First-principles data

r²SCAN+rVV10 run on Si2Se3 (P-31m, trigonal) finished: theoretical band gap = 0.0 eV
PBEsol run on lithium orthovanadate (Li3VO4) (P2/c, monoclinic), -3% axial strain in the [010] direction finished: hole conductivity effective mass (directional harmonic mean) = 1.423 m0, elastic strain energy = 4.718 meV atom⁻¹, uniaxial tensile stress (negative in compression) = -5.768 GPa